formula & symmetry & method & result \\
\hline
CsRuAgH6 & Cm & r2SCAN & valence-band separation Ev1 − Ev2 0.24 eV \\
Au5GaSb & P4/mmm & r2SCAN & ΔEf 0.03 eV/atom \\
BiHRh3 & Pm-3m, #221 & r2SCAN & lightness in the CIE L*a*b* color space 88; a* coordinate in CIELAB color space -3; CIE b* 4; C*ab 5 \\
Mn3Ta2Zr & P4/mmm, #123 & r2SCAN & distance between the nearest tantalum and manganese atoms 2.62 Å; distance between the nearest zirconium and manganese atoms 2.75 Å \\
Ga3La3Pt2 & P-62m, #189 & r2SCAN & DOS at the Fermi level (SOC included) 0.69 per eV per atom \\
Br4ClU & P-1, #2 & r2SCAN+rVV10 & magnetic moment 0.00 μ_B/atom \\
AlNiRuZn & Pmmm, #47 & r2SCAN & avg. Bader vol. (Ni) 13.9 Å³; avg. Bader vol. (Ru) 19.7 Å³; avg. Bader vol. (Zn) 10.9 Å³; avg. Bader vol. (Al) 5.6 Å³ \\
CuNi2Sc3 & P4/mmm, #123 & r2SCAN & K0 109 GPa \\